First-principles data

Q: What does r2SCAN meta-GGA give for a neutral Ga vacancy (site 3 of 5) in InGa5Sb6 (space group P3m1) (48-atom cell, from the pure elements) (remark: doubtful)?
A: The formation energy E_f is 2.31 eV.

Task: estimate the r²SCAN+D3(BJ)-ATM result for a neutral Va_Al center (site 1 of 3) in YGaAl6N8 (space group P-42m) (supercell size: 32 atoms, reference: pure elements) (remark: doubtful: it includes the strain energy of another functional's geometry).
Answer: formation energy E_f 7.91 eV

Task: estimate the TM result for a neutral Rh vacancy in half-Heusler HfRhAs (space group F-43m) (24-atom cell, from the pure elements).
Answer: formation energy E_f 2.26 eV

Task: estimate the optB86b-vdW result for a neutral Ru vacancy (6-fold site) in Hf4Ru7Si6 (space group Im-3m) (34-atom cell, from the pure elements) (remark: doubtful: it includes the strain energy of another functional's geometry).
Answer: formation energy E_f 4.30 eV

Task: estimate the MACE-MPA-0 (machine-learned potential) result for a neutral Va_Cu center (next to 3 Al, 10 Cu and 1 Ru) in RuNiCu9Al (space group P3m1) (supercell size: 36 atoms, reference: pure elements).
Answer: formation energy E_f 0.73 eV

Q: What does DFT-LDA give for a neutral Va_Al center (next to 2 Al) in Y3CuAl3 (space group P-1) (supercell size: 28 atoms, reference: pure elements) (remark: doubtful: it includes the strain energy of another functional's geometry)?
A: The formation energy E_f is 2.16 eV.

Q: What does PET-OMat-S (machine-learned potential) give for a neutral Ag_P center in AgCd3PS6 (space group Cc) (supercell size: 44 atoms, reference: pure elements)?
A: The formation energy E_f is 3.09 eV.

Q: What does MACE-MPA-0 (machine-learned potential) give for a neutral S_i center in LaAuS2 (space group Pmma) (supercell size: 32 atoms, reference: pure elements)?
A: The formation energy E_f is 0.60 eV.

Task: estimate the BLYP result for a neutral Ca-on-Ti antisite (site 2 of 2) in CaPbTi2O6 (space group P4mm) (40-atom cell, from the pure elements) (remark: doubtful: it includes the strain energy of another functional's geometry).
Answer: formation energy E_f 6.81 eV

Task: estimate the SevenNet-0 (machine-learned potential) result for a neutral H_i center in SrCaHf2O6 (space group Imm2) (supercell size: 30 atoms, reference: pure elements).
Answer: formation energy E_f 2.00 eV

Task: estimate the HSE06 hybrid DFT result for a neutral Zn interstitial in BaSi2 (space group P6/mmm) (36-atom cell, Ba-rich) (remark: doubtful: it includes the strain energy of another functional's geometry).
Answer: formation energy E_f 2.63 eV

Q: What does DFT (PBEsol) give for a neutral Va_Mo center (site 1 of 2) in Mo2Ru3Co3 (space group Amm2) (supercell size: 32 atoms, reference: pure elements)?
A: The formation energy E_f is 3.74 eV.

Q: What does HSE06 hybrid DFT give for a neutral Sr vacancy in SrPdIn (space group P-6m2) (36-atom cell, from the pure elements) (remark: doubtful: it includes the strain energy of another functional's geometry)?
A: The formation energy E_f is 2.60 eV.

Task: estimate the r2SCAN meta-GGA result for a neutral Cu vacancy in MgZr4Cu (space group P4/mmm) (24-atom cell, from the pure elements).
Answer: formation energy E_f 1.05 eV

Task: estimate the HSE06 hybrid DFT result for a neutral Ga_Pt center (next to 4 Hf and 8 Pt) in HfPt6Ga (space group P4/mmm) (supercell size: 32 atoms, reference: pure elements) (remark: doubtful: it includes the strain energy of another functional's geometry).
Answer: formation energy E_f -0.02 eV

Task: estimate the DFT (PBEsol) result for a neutral Va_La center in LaScSn6 (space group P4/mmm) (supercell size: 32 atoms, reference: pure elements).
Answer: formation energy E_f 2.50 eV

Q: What does PET-OMAD-S (machine-learned potential) give for a neutral Va_Sn center (next to 3 Ag, 3 Pd and 6 Sn) in PdAg5Sn2 (space group P3m1) (supercell size: 32 atoms, reference: pure elements)?
A: The formation energy E_f is 0.44 eV.

Q: What does DFT (PBEsol) give for a neutral Va_Te center (next to 1 Mo and 2 Zr) in a sheet of ZrMo2Se4Te2 (supercell size: 27 atoms, reference: pure elements)?
A: The formation energy E_f is 1.71 eV.

Q: What does DFT (PBEsol) give for a neutral Va_O center in Ba4PtO6 (space group R-3c) (supercell size: 44 atoms, reference: pure elements)?
A: The formation energy E_f is 2.88 eV.

Task: estimate the r2SCAN meta-GGA result for a neutral Va_C center (next to 6 Hf) in Hf5ZrC3N3 (space group Amm2) (supercell size: 24 atoms, reference: pure elements).
Answer: formation energy E_f 2.18 eV

Task: estimate the PET-OMat-S (machine-learned potential) result for a neutral Br_i center in SrClBr (space group P4/nmm) (supercell size: 24 atoms, reference: pure elements).
Answer: formation energy E_f 1.31 eV

Task: estimate the r²SCAN+rVV10 result for a neutral Ni-on-Ge antisite in NiIn2GeO6 (space group R3) (40-atom cell, from the pure elements).
Answer: formation energy E_f 2.80 eV

Q: What does r2SCAN meta-GGA give for a neutral La_i center in La2Pd6BSn (space group C2/m) (supercell size: 30 atoms, reference: pure elements)?
A: The formation energy E_f is -0.09 eV.

Task: estimate the LAK result for a neutral Va_Mg center in SrCaMgPSb (space group Cmc21) (supercell size: 30 atoms, reference: pure elements) (remark: doubtful: it includes the strain energy of another functional's geometry).
Answer: formation energy E_f 2.75 eV

Q: What does HSE06 hybrid DFT give for a neutral Va_Bi center in Bi2AsSe (space group R-3m) (supercell size: 28 atoms, reference: pure elements) (remark: doubtful: it includes the strain energy of another functional's geometry)?
A: The formation energy E_f is -0.69 eV.

Task: estimate the DFT (PBEsol) result for a neutral Nb-on-Ti antisite in TiNb4C4 (space group I4/m) (36-atom cell, from the pure elements).
Answer: formation energy E_f 0.59 eV

Task: estimate the HSE06 hybrid DFT result for a neutral Sn_Cl center in RbSnCl3 (rubidium tin trichloride) (space group R-3) (supercell size: 30 atoms, reference: pure elements) (remark: doubtful: it includes the strain energy of another functional's geometry).
Answer: formation energy E_f 4.59 eV

Task: estimate the r2SCAN meta-GGA result for a neutral Te_Zn center in KLiZnTe2 (space group I-4m2) (supercell size: 25 atoms, reference: pure elements).
Answer: formation energy E_f 2.41 eV

Q: What does AM05 give for a neutral Si_i center in Y3AuAl3Si2 (space group P31m) (supercell size: 27 atoms, reference: pure elements) (remark: doubtful: it includes the strain energy of another functional's geometry)?
A: The formation energy E_f is 2.60 eV.

Q: What does MS-PBEl give for a neutral Va_La center in LaAl2C2 (space group P-3m1) (supercell size: 30 atoms, reference: pure elements) (remark: doubtful: it includes the strain energy of another functional's geometry)?
A: The formation energy E_f is 2.63 eV.

Q: What does r2SCAN meta-GGA give for a neutral Va_Ca center in CaLaCuSe2Te (space group Cmcm) (supercell size: 36 atoms, reference: pure elements)?
A: The formation energy E_f is 5.07 eV.

Q: What does CHGNet 0.3.0 (machine-learned potential) give for a neutral Va_Al center (site 2 of 2) in dhcp aluminum (supercell size: 36 atoms, reference: pure elements)?
A: The formation energy E_f is 0.18 eV.